Calculated properties

trigonal BaInGeH [P3m1, No. 156] was studied in AMSET without the carriers' screening of phonons (r²SCAN's bands fitted to HSE06's, with spin-orbit coupling), where its share of polar phonons in the pure crystal's scattering of holes at 600 K equals 95 %, its ratio of the best axis's peak power factor with holes at 600 K by AMSET to the worst axis's at that doping equals 5.0, its peak power factor with holes at 600 K by AMSET along the best axis equals 19.0 μW/(cm K²), its conductivity with 10¹⁹ holes per cm³ at 600 K by AMSET equals 150 S/cm and its mobility with 10¹⁹ holes per cm³ at 600 K by AMSET equals 94 cm²/(V s).
Within an optimally tuned hybrid (PBE-based), tetragonal Al2BiAs [I-42d, No. 122] is found to have a tuned share of exact exchange at short range of 29.9 % and a spread of the Wannier function that it's tuned on of 4.22 Å².
orthorhombic ScTi4N5 [Immm, No. 71] was studied in r²SCAN, Reuss's bound at 300 K, where its Reuss bulk modulus at 300 K by r2SCAN equals 264.9 GPa.
Within r²SCAN+rVV10, rhombohedral KScS2 [R-3m, No. 166] is found to have a hole mass in the heaviest direction of 4.28 mₑ, a holes' distance to the next band at their edge of 0.00 eV, a holes' least distance to the next band, among the states near their edge of 0.00 eV and a distance from the holes' edge to the other spin's of 0.00 eV.
monoclinic InV3O9 [C2/c, No. 15] was studied in r²SCAN+U, harmonic, where its lowest optical phonon at Γ (negative if imaginary) by r2SCAN+U equals 30 cm⁻¹, its highest phonon at Γ without the LO shift by r2SCAN+U equals 1034 cm⁻¹, its lowest phonon among the waves that double the cell (negative if imaginary) by r2SCAN+U equals 15 cm⁻¹ and its top of the phonon spectrum by r2SCAN+U equals 1044 cm⁻¹.
Within DFT (r2SCAN), NbCuGe [P4/nmm] is found to have a net magnetic moment of 0.00 μB/atom.
Within DFT (r2SCAN), orthorhombic Li3Pd4Sn11 [Amm2, No. 38] is found to have a plasma energy in r2SCAN of 3.56 eV, a resistivity at 300 K of a square wire 8 nm wide in r2SCAN of 58.4 μΩ cm, a phonon-limited resistivity at 77 K by Ziman's formula in r2SCAN of 8.50 μΩ cm, a Drude lifetime of the electrons at 300 K in r2SCAN of 9.3 fs, a rise of the phonon-limited resistivity with temperature at 300 K in r2SCAN of 0.347 % per K and a ratio of the highest to the lowest resistivity by direction of 1.47.
Y4SbSe3 [R-3m] was studied in DFT (r2SCAN), where its formation energy equals -1.85 eV/atom.
In the lab, CoFe2O4 (Fd-3m) shows a saturation moment per atom of 0.524 μB (spinel). Within DFT (r2SCAN), spinel CoFe2O4 [Fd-3m] is found to have a net magnetic moment of 0.97 μB/atom.
monoclinic Zr2NiP [P21/m, No. 11] was studied in r²SCAN, for the best-conducting or the mean polarisation (remark: above a zero of ε1 at 1.69 eV that is too damped to count), where its energy of the lowest plasmon for the best-conducting or the mean polarisation equals 18.07 eV.
hexagonal Sc3GaN2 [P63/mmc, No. 194] was studied in DFT (r2SCAN), where its spread of the superconducting gap over the Fermi surface in r2SCAN, with any correction for spin-orbit coupling equals 201 %, its London penetration depth without defects in r2SCAN, with any correction for spin-orbit coupling equals 72 nm, its coherence length without defects in r2SCAN, with any correction for spin-orbit coupling equals 54 nm, its product of λ and the phonons' mean square energy in r2SCAN, with any correction for spin-orbit coupling equals 365 meV² and its logarithmic mean energy of the phonons that couple equals 6.65 meV.
Within DFT (r2SCAN), Ra3Co(CN)3 [P63/m] is found to have a net magnetic moment of 0.00 μB/atom.